{"formula": "ZrAuZn4", "sg": "P6/mmm", "case": "+0.8% biaxial strain in the (11-20) plane", "xc": "HSE06 hybrid DFT", "cell volume per atom [Å³ per atom]": 17}
{"formula": "RbBaSrO6Br", "sg": "R3m", "case": "on the lattice of RbBaSrO6I", "xc": "DFT (PBEsol)", "remark": "without LO-TO splitting", "ω_max(Γ) [1/cm]": 598}
{"formula": "Cd7SeTe6", "sg": "R3m", "xc": "DFT (PBEsol)", "lowest zone-centre optic mode frequency (negative when imaginary) [1/cm]": 16.55, "Tr(κ_L)/3 at 300 K [W/(m·K)]": 4.191, "300 K lattice thermal conductivity (LTC) transverse to the c axis [W/(m·K)]": 4.155, "phonon thermal conductivity along the c-axis at 300 K [W/(m·K)]": 4.264, "average κ_L at 300 K (isotopically pure) [W/(m·K)]": 4.248}
{"formula": "NiAs-type MgSe", "xc": "WC", "cell volume per atom [Å³ per atom]": 21}